DFT results

Zr adatom on Al(100); transition-state theory on r2SCAN+rVV10 (remark: this method missed its lab check on barriers; the prefactor is assumed, and may be tenfold off); single-path rate of place exchange between adatom and surface atom at 25 °C 1.6e+07 s⁻¹; single-path rate of place exchange between adatom and surface atom at 100 °C 1.9e+08 s⁻¹; single-path rate of place exchange between adatom and surface atom at 250 °C 3.1e+09 s⁻¹; single-path rate of place exchange between adatom and surface atom at 400 °C 1.5e+10 s⁻¹